Simulation summary

crystal & symmetry & system & theory & result \\
\hline
lead diselenide & No. 205 & (111) biaxial strain, ε = +1.2% & HSE & cell length a 7.254 angstrom; crystal density 6.356 g/cc; average nearest-neighbour interatomic distance 2.603 angstrom; shortest Se–X distance (X in the first shell) 2.357 angstrom; maximum distance from Se to its first-shell neighbors 2.360 angstrom; relative change in the (111) interplanar spacing -1.745 % \\
Na4ZnAs2 & No. 166 & (0001) biaxial strain, ε = -1.6% & HSE & cell length a 5.026 angstrom; lattice constant c 25.43 angstrom; crystal density 2.751 g/cc; average nearest-neighbour interatomic distance 2.689 angstrom; shortest As–X distance (X in the first shell) 2.301 angstrom; maximum distance from As to its first-shell neighbors 2.301 angstrom \\